First-principles data

## nickel monosilicide (space group Pnma, no. 62), interstitial He (He_i) diffusion, path involves Si kick-out, forming He_Si
r2SCAN results
remark: not checked against measurements
migration barrier for diffusion in three dimensions (without zero-point energy): 1.04 eV
migration barrier for diffusion in three dimensions (with zero-point energy): 0.98 eV

## copper dialuminide (space group I4/mcm, no. 140), interstitial Cl (Cl_i) diffusion
RPBE on rescaled r2SCAN geometries results
remark: not checked against measurements
migration barrier for diffusion in three dimensions (without zero-point energy): 1.60 eV
migration barrier for diffusion in three dimensions (with zero-point energy from r2SCAN): 1.58 eV